Q: What does ωB97X-D3(BJ) give for gaseous MnCp(CO)2(PH3)⁺ (doublet, cation of: dicarbonyl(cyclopentadienyl)(phosphine)manganese)?
A: The largest C-Mn-P angle is 95 degrees and the Cp-Mn-P angle is 125 degrees.